First-principles data

The neutral v_{Al} defect in KAlC₂O₆ (R-3, No. 148) (40-atom simulation cell) was studied in N12, where its net spin moment of the cell equals 2.999 μB and its largest spin moment on one atom equals 0.271 μB.

The Sb_{Ge} defect in BaMg₂Zn₂Ge₂ (R-3m, No. 166) (site fraction 1/8) was studied in PBEsol (remark: doubtful), where its substitution energy equals 0.0 eV.

The Zr_{Na} defect in bcc Na (site fraction 1/32) was studied in r2SCAN, where its lattice constant a equals 4.183 Å, its mean distance from the doped site to its 8 nearest neighbours equals 3.531 Å and its change in volume per atom equals -3.058 %.

Within PET-OMAD-S (machine-learned potential), the neutral S_{Te} defect (site 1 of 5) in Ge₇S₂Te₅ (Cm, No. 8) (56-atom supercell, referenced to the pure elements) is found to have a formation energy of -0.2 eV.

GeSeTe (P3m1, No. 156) was studied in LDA, where its elastic constant C13 equals 34.94 GPa, its elastic constant C33 equals 58.90 GPa, its elastic constant C44 equals 12.19 GPa and its Poisson's ratio (Hill average) equals 0.408.

The (010) surface of YHOS (P21/m) (5.8 Å film) was studied in SCAN+rVV10 (remark: doubtful: it includes the strain energy of another functional's geometry), where its surface energy equals 1.0 J/m².

Ni5SiAs (P4/mmm) was studied in vdW-DF, where its calculated band gap equals 0.0 eV.

A neutral Ge-on-C antisite (next to 4 Ge) in SnGe5C2 (P1) (32-atom cell, from the pure elements) was studied in PBEsol, where its formation energy equals -1.4 eV.

Within r2SCAN, the O_{C} defect (next to 3 Hf and 3 Zr) in Hf₃ZrC₂N₂ (R3m, No. 160) (site fraction 1/8) is found to have a substitution energy of -2.9 eV.

Within PBEsol, the neutral v_{Pb} defect (next to 3 S and 3 Se) in Mg₂Pb₃S₄Se (C2/m, No. 12) (30-atom supercell, referenced to the pure elements) is found to have a formation energy of 1.8 eV.

The Ga_{Zn} defect in Ra₂ZnTeO₆ (Fm-3m, No. 225) (site fraction 1/4) was studied in PBEsol, where its substitution energy equals -0.5 eV.

Te substituting for Sb in Ga2AlPSb2 (Cm) (1 in 10) was studied in HSE06 (remark: doubtful: it includes the strain energy of another functional's geometry), where its substitution energy equals 0.7 eV.

The Sr_{Y} defect in CsCl-type YAl (site fraction 1/16) was studied in HSE06 (remark: doubtful: it includes the strain energy of another functional's geometry), where its substitution energy equals 1.2 eV.

Within rMS-RPBEl, the Fe_{Mo} defect in Nb₂MoRu (Fm-3m, No. 225) (site fraction 1/8) (remark: doubtful: it includes the strain energy of another functional's geometry) is found to have a substitution energy of 0.3 eV.

Within r2SCAN, the As_{Se} defect (4-fold site) in Cr₄TiSe₈ (P-3m1, No. 164) (site fraction 1/16) is found to have a substitution energy of 1.3 eV.

a (11-20)-oriented RbGeO₆I surface (P312, No. 149) (7.6-Å-thick slab) was studied in HSE06, where its electron affinity equals 4.6 eV.

Within PBEsol, Mg8La (I4/mmm) is found to have a volume of 24 Å³ per atom.

Within PBEsol, the Zr_{Ga} defect (4-fold site) in β-Ga₂O₃ (C2/m, No. 12) (site fraction 1/12) is found to have a substitution energy of -1.7 eV.

The neutral v_{Sr} defect in Sr₂Rh₄PdSb₃ (P-4m2, No. 115) (30-atom simulation cell) was studied in PBEsol, where its density of states within about 0.4 eV of the Fermi level equals 0.694 states/eV per atom.

Within LDA, Pd2Pt5Au3Ag (Cm) is found to have a density of states within about 0.4 eV of the Fermi level of 1.139 states/eV per atom.

Within HSE12s, a (11-20)-oriented Pd₂NiAu surface (R-3m, No. 166) (5.5-Å-thick slab) is found to have a calculated band gap of 0.0 eV.

The neutral v_{Tb} defect in TbCuSi (P6₃/mmc, No. 194) (24-atom supercell, referenced to the pure elements) was studied in PBEsol, where its formation energy equals 4.2 eV.

Within PBEsol, Nb4Mo8Ir3Rh (Cm) is found to have a formation energy of -0.2 eV per atom.

a (10-10)-oriented Hf₃PdNi₂Al₃ surface (P-62m, No. 189) (18.0-Å-thick slab) was studied in r²SCAN+rVV10, where its density of states within about 0.2 eV of the Fermi level equals 0.466 states/eV per atom.